Computed values

rev-vdW-DF2//r²SCAN+rVV10 run on AlAs (001) (clean, c(4x4) beta reconstruction), neutral Sb atom on As's site, 1.28 nm² slab cell (remark: r2SCAN+rVV10 missed its lab check) finished: layer-8-to-surface segregation energy, negative if favored = -1.04 eV, segregation energy from the eighth atomic layer to the second atomic layer (a fourfold site next to two anions) (negative if favourable) = -0.49 eV, segregation energy from the eighth atomic layer to the second atomic layer (a threefold site next to one anion) (negative if favourable) = -0.59 eV, segregation energy from the eighth atomic layer to the fourth atomic layer (negative if favourable) = -0.17 eV, energy of segregation from the 8th to the 6th atomic layer (negative when favoured) = 0.03 eV